Computed values

crystal & space group & functional & resistivity rise at 300 K [% per K] & resistivity at 77 K [μΩ cm] & resistivity of 8nm wire along best of three axes at 300 K [μΩ cm] & current weighted mean free path at 300 K [nm] & Drude lifetime at 300 K [fs] & electronic thermal conductivity by Wiedemann Franz at 300 K [W/(m K)] \\
\hline
RuRh$_{2}$Ga$_{3}$ & P4/mmm & r2SCAN & 0.36 & 1.5 & 30 & 22 & 24 & 83 \\
Ba$_{3}$Ga$_{2}$Al$_{3}$ & P6$_{3}$/mmc & r2SCAN & 0.35 & 18 & 110 & 3.6 & 7.1 & 7.7 \\
HfTe$_{4}$ & P4/mcc & PBEsol with spin–orbit coupling & 0.34 & 13 & 80 & 8.0 & 15 & 11 \\
Ti$_{6}$CN$_{2}$ & P4$_{2}$/mnm & r2SCAN & 0.44 & 2.0 & 29 & 5.3 & 15 & 25 \\